DFT results

Task: estimate the GGA-PBEsol result for the Ga3P2As(100) surface (I-4m2, #119) (3.9 Å film).
Answer: electron affinity 3.62 eV